| formula | case | theory | remark | result |
|---|---|---|---|---|
| bare tetragonal SrTiO3(001), TiO2-ended | ordered monolayer of the carboxylic acid C7H6O2 (R-COOH → RCOO* + H*, R = phenyl, H* on a surface anion) | optB88-vdW on rev-vdW-DF2 geometries | this kind of calculation missed its lab check | packing density with the lowest energy per molecule (out of 2.2, 3.3 and 4.95) 3.30 molecules/nm² |
| clean Au(111) | ordered monolayer of the sulfonic acid C10H5F17O3S (R-SO3H → RSO3* + ½ H2, R = 1H,1H,2H,2H-perfluorodecyl) | optB88-vdW on rev-vdW-DF2 geometries | this kind of calculation missed its lab check; without the herringbone reconstruction | packing density with the lowest energy per molecule (out of 2.29, 2.75 and 3.43) 3.43 molecules/nm² |
| clean rutile TiO₂ (110) surface | ordered monolayer of the alcohol C10H5F17O (R-OH → RO* + H*, R = 1H,1H,2H,2H-perfluorodecyl, H* on a surface anion) | optB88-vdW on rev-vdW-DF2 geometries | this kind of calculation missed its lab check; sensitive to the slab's thickness; at one density or more, protons moved, so the layer isn't quite the equation's product | packing density with the lowest energy per molecule (out of 2.09, 2.61 and 3.49) 2.09 molecules/nm² |
| bare WC(0001), ending in W | ordered monolayer of the amine C4H11N (R-NH2 → RNH2*, R = butyl) | rev-vdW-DF2 | this kind of calculation missed its lab check | packing density with the lowest energy per molecule (out of 3.9, 4.55 and 5.47) 3.90 molecules/nm² |
| clean Ta(110) | ordered monolayer of the amine C4H11N (R-NH2 → RNH2*, R = butyl) | r2SCAN+rVV10 on rev-vdW-DF2 geometries | this kind of calculation missed its lab check | packing density with the lowest energy per molecule (out of 3.72, 4.35 and 5.21) 3.72 molecules/nm² |
| clean α-Al₂O₃(11̄02) surface | ordered monolayer of the amine C8H19N (R-NH2 → RNH2*, R = octyl) | BEEF-vdW on rev-vdW-DF2 geometries | this kind of calculation missed its lab check | packing density with the lowest energy per molecule (out of 2.74 and 4.11) 2.74 molecules/nm² |
| clean Ni(111) | ordered monolayer of the phosphonic acid C7H9O3P (R-PO(OH)2 → RPO3H* + ½ H2, R = benzyl) | r2SCAN+rVV10 on rev-vdW-DF2 geometries | this kind of calculation missed its lab check | packing density with the lowest energy per molecule (out of 3.21, 3.85 and 4.81) 3.85 molecules/nm² |